Calculated properties

r2SCAN+rVV10 + transition-state theory with a kT/h prefactor predicts that near-interfacial V_O in an amorphous Al₂O₃/SiO₂ bilayer, both layers amorphous (2.6 Å into the amorphous Al2O3 from interface 1, total charge 0, reaction: the O vacancy + H2 → 2 H on its cations) (remark: one path at one site in one model; not checked against measurements) has a log10(k_rev/s⁻¹) with zero-point energy correction at 125 °C of -16.3 and a log10(k_rev/s⁻¹) with zero-point energy correction at 400 °C of -4.1. r2SCAN+rVV10 + transition-state theory with a kT/h prefactor predicts that an As3≡Ga• dangling bond near the HfO₂/GaAs(110) interface (1.0 Å into the GaAs from interface 1, the upper (110) face of GaAs against HfO2, total charge 0, reaction: Ga• + H2O → Ga-OH + H) (remark: one path at one site in one model; the released atom ends up bonded, not free; may include a change elsewhere in the stack; not checked against measurements) has a log10(k_rev/s⁻¹) with zero-point energy correction at 125 °C of -1.0 and a log10(k_rev/s⁻¹) with zero-point energy correction at 400 °C of 4.9. LC-ωPBE + transition-state theory with a kT/h prefactor gives a Si dangling bond (backed by three Si, a centre of the Pb family) near the interface of SiO₂ on Si₀.₇₅Ge₀.₂₅(110) strained to the silicon lattice (0.9 Å into the Si0.75Ge0.25 from interface 1, total charge 0, reaction: Si• + H2S → Si-SH + H) (remark: one path at one site in one model; the bonds that change differ from those named; the released atom ends up bonded, not free; the products have a lower arrangement; not checked against measurements) a log10(k_rev/s⁻¹) with zero-point energy correction at 125 °C of 3.1 and a log10(k_rev/s⁻¹) with zero-point energy correction at 400 °C of 7.4. HISS + transition-state theory with a kT/h prefactor predicts that near-interfacial V_O in an amorphous HfO₂/SiO₂ bilayer, both layers amorphous (5.6 Å into the amorphous HfO2 from interface 2, total charge +1, reaction: H in the O vacancy → the vacancy + H on a nearby anion) (remark: one path at one site in one model; the products have a lower arrangement; not checked against measurements) has a log10(k_rev/s⁻¹) with zero-point energy correction at 125 °C of 6.1 and a log10(k_rev/s⁻¹) with zero-point energy correction at 400 °C of 9.1. RPBE + transition-state theory with a kT/h prefactor predicts that an O vacancy near the a-SiO₂/monolayer-MoS₂ interface (8.0 Å into the amorphous SiO2 from interface 1, total charge 0, reaction: Si-Si + a free H atom → Si• + H-Si, or a bridge of H) (remark: one path at one site in one model; may include a change elsewhere in the stack; not checked against measurements) has a log10(k_rev/s⁻¹) with zero-point energy correction at 125 °C of -10.5 and a log10(k_rev/s⁻¹) with zero-point energy correction at 400 °C of -0.7. HSE06 + transition-state theory with a kT/h prefactor predicts that an N dangling bond (backed by two Si) near the interface of SiO2 on Si3N4 (4.9 Å into the amorphous Si3N4 from interface 1, total charge +1, reaction: N-H → bare N + H on a nearby anion) (remark: one path at one site in one model; may include a change elsewhere in the stack; the products have a lower arrangement; not checked against measurements) has a log10(k_rev/s⁻¹) with zero-point energy correction at 125 °C of 5.4 and a log10(k_rev/s⁻¹) with zero-point energy correction at 400 °C of 8.7. r2SCAN + transition-state theory with a kT/h prefactor gives •Si≡(Ge,O,Si) dangling bond near the interface of the HfO₂/SiO₂/Si₀.₅Ge₀.₅(001) stack with the Si₀.₅Ge₀.₅ strained to Si (0.7 Å into the Si0.5Ge0.5 from interface 1, the upper (001) face of Si0.5Ge0.5 against SiO2, total charge +1, reaction: Si-H + H on an anion → bare Si + H2) (remark: one path at one site in one model; the same calculation in HSE06 missed its lab check) a log10(k_rev/s⁻¹) with zero-point energy correction at 125 °C of 8.6 and a log10(k_rev/s⁻¹) with zero-point energy correction at 400 °C of 10.6. r2SCAN + transition-state theory with a kT/h prefactor gives a Ga dangling bond with two As and one O back-bond near the Al₂O₃/Ga-terminated GaAs(001) interface (0.8 Å into the GaAs from interface 1, the upper cation-terminated (001) face of GaAs against Al2O3, total charge 0, reaction: among the atoms of Ga-H + HF, a step that breaks Ga-H, Al-O, Al-O, O-Al and F-H and forms Ga-O, O-Al, O-Al, Al-F, Al-F, Al-O, Al-O and H-H) (remark: one path at one site in one model; a more direct path may be much lower; the products have a lower arrangement; not checked against measurements) a log10(k_rev/s⁻¹) with zero-point energy correction at 125 °C of -5.5 and a log10(k_rev/s⁻¹) with zero-point energy correction at 400 °C of 2.3.